First-principles data

When the La2Rh2Pd (100) surface (P4/mbm, no. 127) (3.7 Å film) is calculated with r2SCAN, the mean nearest-neighbour distance is 2.607 Å, the geometric slab thickness excluding atomic radii is 1.963 Å and the shortest interatomic distance is 2.571 Å.

We ran r2SCAN+SOC on substitutional Fe on the vanadium site in Ti2V2C3N (R-3m, no. 166) (1 in 8) and found that its electronic DOS in a window of about ±0.4 eV centered on the Fermi energy is 0.377 states/eV per atom.

When Li3MoO3F3 (R3, no. 146) is calculated with PBEsol, the volume is 10.2 Å3/atom.

We ran PET-OMat-S (machine-learned potential) on Zr substituting for Hf in CaHf2Ir2 (I4/mmm) (1 in 10) and found that its ΔE_sub is 0.17 eV.

We ran r2SCAN+rVV10 on substitutional Mn on the Ti site in Ti2CAs (R-3m, no. 166) (1 in 14) and found that its electronic DOS in a window of about ±0.4 eV centered on the Fermi energy is 0.546 states/eV per atom.

When In substituting for Cd (site 5 of 5) in Cd5ZnSe5Te (Pmm2) (1 in 10) is calculated with LDA (remark: doubtful), the total magnetic moment per cell is 0.131 Bohr magnetons and the maximum site-projected spin moment is 0.036 Bohr magnetons.

We ran HSE06 on a freestanding sheet of Tl2ZrBr6 (R-3, no. 148) (1 layer) and found that its IP is 7.37 eV.

We ran LDA on P substituting for As in Sc4AsTe3 (Cmmm) (1 in 4) and found that its electronic DOS in a window of about ±0.4 eV centered on the Fermi energy is 0.597 states/eV per atom.

We ran rev-vdW-DF2 on the LiTlHgTe2 (110) surface (C2/m, no. 12) (8.6 Å film) (remark: doubtful: it includes the strain energy of another functional's geometry) and found that its E_surf is 0.34 J m-2.

We ran PBEsol on substitutional C on the O site (3-fold site) in MgRh2BiO6 (R3, no. 146) (1 in 24) and found that its ΔE_sub is 4.31 eV.

When substitutional Na on the Li site in LiLaC2N4 (P21/m, no. 11) (1 in 4) is calculated with optB88-vdW, the theoretical largest energy gap near the Fermi level is 3.094 eV and the theoretical energy gap between occupied and unoccupied states is 3.094 eV.

When Zr4CN (I41md, no. 109) is calculated with r2SCAN, the lattice constant a is 7.717 Å, the unit-cell parameter c is 6.710 Å, the volumetric mass density is 6.499 g/cc, the mean nearest-neighbour distance is 2.276 Å and the shortest interatomic distance is 2.259 Å.

When the YTaN2 (10-10) surface (R-3m, no. 166) (5.6 Å film) is calculated with r2SCAN, the mean nearest-neighbour distance is 2.058 Å, the geometric slab thickness excluding atomic radii is 4.537 Å and the shortest interatomic distance is 1.871 Å.

When a neutral vacancy on the O sublattice in Ra2VNbO6 (Fm-3m, no. 225) (30-atom cell) is calculated with HSE06 (remark: not the ground state), the total magnetic moment per cell is 8 Bohr magnetons and the maximum site-projected spin moment is 1.995 Bohr magnetons.

We ran PBEsol on a (110) slab of SrTcO3 (about 10 Å thick (on the ordered crystal's own axes)) and found that its theoretical min. direct gap is 0.690 eV.

When the Mg3Zn9Al2 (010) surface (Immm, no. 71) (9.5 Å film) is calculated with PBEsol, the E_surf is 1.09 J m-2.

We ran r2SCAN on the (110) surface of Hf4ZrC5 (I4/mmm) (9.2 Å film) and found that its work function φ is 4.02 eV.

We ran r2SCAN+rVV10 on substitutional Ni on the Pt site in MgScPtCu (F-43m, no. 216) (1 in 8) and found that its electronic DOS in a window of about ±0.4 eV centered on the Fermi energy is 0.541 states/eV per atom.

When body-centered tetragonal In is calculated with PBEsol (remark: doubtful: the k-mesh, or the interpolation on it, may be too coarse), the lattice constant a is 3.187 Å and the unit-cell parameter c is 5.029 Å. Experiment gives it a = 4.598 Å (tetragonal, 298 K, face-centred cell).

We ran HSEsol on a neutral vacancy on the Cs sublattice in CsSnSb (C2/m, no. 12) (36-atom cell) and found that its electronic DOS in a window of about ±0.4 eV centered on the Fermi energy is 0.170 states/eV per atom.

We ran PET-MAD-S 1.6 (machine-learned potential) on the RbHg2InTe4 (010) surface (I222, no. 23) (13.2 Å film) and found that its E_surf is 0.13 J m-2.

When Pb substituting for Y in YAlN2 (Pna21) (1 in 8) is calculated with PBEsol, the ΔE_sub is 5.07 eV.

When a neutral vacancy on the O sublattice in Rb5AuO2Po (P4/mmm, no. 123) (36-atom cell, from the pure elements) is calculated with HSE06, the E_form is 3.29 eV.

When substitutional P on the N site (site 3 of 3) in Ti6CN5 (P-3m1, no. 164) (1 in 20) is calculated with PBEsol, the ΔE_sub is 4.01 eV.